{"formula": "In5P3Sb2", "sg": "Cm", "case": "P_In^{0} center (site 5 of 5), 30-atom cell, chemical potentials of the pure elements", "xc": "PET-MAD-S 1.6 (machine-learned potential)", "defect formation enthalpy ΔHf [eV]": 2.70}
{"formula": "SnSSe", "sg": "Imma", "case": "Sn_i^{0} center, 24-atom cell, chemical potentials of the pure elements", "xc": "PBE+D3(BJ)", "defect formation enthalpy ΔHf [eV]": 0.01}
{"formula": "2H-SiC", "sg": "P6_3mc", "case": "V_Si^{0} center, supercell of 48 atoms, under carbon-rich conditions", "xc": "PBEsol", "defect formation enthalpy ΔHf [eV]": 7.73}
{"formula": "Sb4SeTe5", "sg": "P1", "case": "V_Te^{0} center (site 5 of 5), 30-atom cell, chemical potentials of the pure elements", "xc": "SevenNet-l3i5 (machine-learned potential)", "defect formation enthalpy ΔHf [eV]": 0.89}
{"formula": "TiHfCN", "sg": "R3m", "case": "neutral N-on-C antisite, 28-atom cell, from the pure elements", "xc": "PBEsol", "defect formation enthalpy ΔHf [eV]": -2.04}
{"formula": "MoCrTe4", "sg": "P-6m2", "case": "neutral Cr vacancy, 24-atom cell, from the pure elements", "xc": "LDA", "remark": "doubtful: it includes the strain energy of another functional's geometry", "defect formation enthalpy ΔHf [eV]": 1.51}
{"formula": "Zn2Ga3AlO8", "sg": "R-3m", "case": "Al_Zn^{0} center, 28-atom cell, chemical potentials of the pure elements", "xc": "PBEsol", "defect formation enthalpy ΔHf [eV]": -1.13}
{"formula": "Zn4ZrP2As2", "sg": "P4/mmm", "case": "V_As^{0} center (4-fold site), 36-atom cell, chemical potentials of the pure elements", "xc": "PET-OMAD-S (machine-learned potential)", "defect formation enthalpy ΔHf [eV]": 2.65}
{"formula": "InGaAsSb", "sg": "Pm", "case": "V_As^{0} center (next to 3 Ga and 1 In), 32-atom cell, chemical potentials of the pure elements", "xc": "PBEsol", "remark": "doubtful: it includes the strain energy of another functional's geometry", "defect formation enthalpy ΔHf [eV]": 2.40}
{"formula": "Al3BN4", "sg": "Cmc2_1", "case": "Al_i^{0} center, 32-atom cell, chemical potentials of the pure elements", "xc": "r2SCAN", "defect formation enthalpy ΔHf [eV]": 5.94}
{"formula": "tetragonal CsAuCl3 perovskite", "sg": "I4/mmm", "case": "V_Cs^{0} center, 30-atom cell, chemical potentials of the pure elements", "xc": "PET-OMat-S+D3(BJ) (machine-learned potential)", "defect formation enthalpy ΔHf [eV]": 4.86}
{"formula": "alpha-Sr3P2O8", "sg": "R-3m", "case": "V_Sr^{0} center (6-fold site), 52-atom cell, chemical potentials of the pure elements", "xc": "LAK", "remark": "doubtful: it includes the strain energy of another functional's geometry", "defect formation enthalpy ΔHf [eV]": 11.51}
{"formula": "W4Se7Te", "sg": "Cm", "case": "neutral W vacancy (site 1 of 4), 24-atom cell, from the pure elements", "xc": "vdW-DF-cx", "remark": "doubtful: it includes the strain energy of another functional's geometry", "defect formation enthalpy ΔHf [eV]": 4.20}
{"formula": "Hf3ZrO8", "sg": "I-42m", "case": "Zr_i^{0} center, 24-atom cell, chemical potentials of the pure elements", "xc": "MACE-MPA-0+D3(BJ) (machine-learned potential)", "defect formation enthalpy ΔHf [eV]": 4.62}
{"formula": "HfSnS3Se", "sg": "P3m1", "case": "Se_Sn^{0} center, 24-atom cell, chemical potentials of the pure elements", "xc": "optB86b-vdW", "remark": "doubtful: it includes the strain energy of another functional's geometry", "defect formation enthalpy ΔHf [eV]": 2.21}
{"formula": "B2 CoAl", "sg": "Pm-3m", "case": "Al_Co^{0} center, supercell of 32 atoms, under aluminum-rich conditions", "xc": "SevenNet-0 (machine-learned potential)", "defect formation enthalpy ΔHf [eV]": -0.03}
{"formula": "half-Heusler ScPtSb", "case": "Sc_Sb^{0} center, 24-atom cell, chemical potentials of the pure elements", "xc": "PET-OMat-S (machine-learned potential)", "defect formation enthalpy ΔHf [eV]": 1.35}
{"formula": "Cu2InAlO4", "sg": "R-3m", "case": "V_O^{0} center (next to 1 Cu), 32-atom cell, chemical potentials of the pure elements", "xc": "MACE-MPA-0 (machine-learned potential)", "defect formation enthalpy ΔHf [eV]": 4.34}
{"formula": "Cd3SeTe2", "sg": "P3m1", "case": "V_Cd^{0} center (next to 3 Se and 1 Te), 24-atom cell, chemical potentials of the pure elements", "xc": "revPBE", "remark": "doubtful: it includes the strain energy of another functional's geometry", "defect formation enthalpy ΔHf [eV]": 2.69}
{"formula": "Mg2SnSiN4", "sg": "I-4", "case": "neutral Mg vacancy (site 1 of 2), 32-atom cell, from the pure elements", "xc": "PBE", "defect formation enthalpy ΔHf [eV]": 5.30}
{"formula": "Mg2CdZnO4", "sg": "P3m1", "case": "V_O^{0} center (next to 3 Cd and 1 Mg), 32-atom cell, chemical potentials of the pure elements", "xc": "MACE-MPA-0 (machine-learned potential)", "defect formation enthalpy ΔHf [eV]": 2.73}
{"formula": "Sn2Si4CGe5", "sg": "P1", "case": "Ge_i^{0} center, 24-atom cell, chemical potentials of the pure elements", "xc": "LDA", "remark": "doubtful: it includes the strain energy of another functional's geometry", "defect formation enthalpy ΔHf [eV]": 2.27}
{"formula": "HfTi2N3", "sg": "P2/m", "case": "V_N^{0} center (site 2 of 4), 24-atom cell, chemical potentials of the pure elements", "xc": "PBE", "remark": "doubtful", "defect formation enthalpy ΔHf [eV]": 2.95}
{"formula": "Mo4S3Se4Te", "sg": "P3m1", "case": "V_Mo^{0} center (site 2 of 4), 48-atom cell, chemical potentials of the pure elements", "xc": "r2SCAN+rVV10", "remark": "doubtful: it includes the strain energy of another functional's geometry", "defect formation enthalpy ΔHf [eV]": 5.85}